Relaxed structures from a DFT study of the aqueous cleavage of the Si-O bond of Si(OSiH3)(OH)2-OH (a cluster model of SiO2) by HF with H3O⁺; 3 further explicit waters, its parts already together

They can include metastable forms and fragments. Learned potentials proposed many of the starting structures.

The reactants' complex (1 F, 16 H, 8 O and 2 Si atoms, charge +1, singlet), relaxed in B3LYP-D4 in a continuum of water:
27
pbc="F F F"
O 0.215 -2.068 -0.68
Si 0.195 -1.435 0.812
O -1.049 -0.376 1.05
O 0.084 -2.666 1.849
Si -0.057 -4.294 2.1
O 1.492 -0.483 1.133
F 0.638 -0.513 -2.786
O -1.841 2.695 -1.7
O -0.953 2.224 0.698
O 0.726 1.825 -2.339
O 1.567 2.127 0.272
H 0.359 -1.486 -1.465
H -1.958 -0.712 1.001
H 1.072 -4.998 1.448
H -1.341 -4.772 1.536
H -0.025 -4.523 3.561
H -1.072 1.235 0.861
H 1.713 1.221 0.636
H -2.105 3.611 -1.892
H -1.371 2.43 -0.206
H -2.585 2.141 -1.991
H 2.376 -0.883 1.113
H 0.06 2.333 0.581
H 0.674 0.522 -2.581
H -0.194 2.159 -2.228
H 2.226 2.712 0.678
H 1.153 1.974 -1.461
